DFT results

Q: What does RPBE give for a V monomer on Ni(111) (remark: functionals disagree on its spin)?
A: The minimum adatom–Ni distance at the TS of the lowest-barrier hop is 2.21 angstrom, the Δz from the clean surface's topmost atom, at the saddle point of the hop with the lowest activation energy is 1.70 angstrom, the q_Bader(TS), lowest-barrier hop is 0.75 e and the unsigned Hirshfeld spin moment of the adatom in the transition state for the easiest hop is 2.31 Bohr magnetons.